HSE06 on r²SCAN geometries run on amorphous InGaZnO4 with a low mass density of 4.75 g cm⁻³, O atom (bonded to 2 Ga and 1 Zn; 3.44 Å from the defect) at interstitial H (charge +1; as a hydroxyl; nearest metals Ga at 2.3 Å, Ga at 2.6 Å, In at 2.7 Å, Ga at 2.9 Å and Ga at 3.1 Å) (remark: such values missed their lab check; a learned potential made the glass; includes a lasting rearrangement of the glass) finished: ¹⁷O C_Q = 4.95 MHz